DFT-r2SCAN gives a vacancy of Si next to interstitial O in 4H-SiC in P63mc (on the quasi-cubic site of Si, net spin 1 μB at charge -1 and 0 μB at charge -2, in a metastable form at charge -1) (remark: the same atoms are lower as another defect; such energies were too low in their lab check) a vertical photoionisation energy for electron release from charge state -2 of 0.68 eV, an Eem for hole capture at q = -2 (vertical, if radiative) of 1.93 eV and a vertical hole photoionization energy of the defect in charge state -1 of 2.58 eV.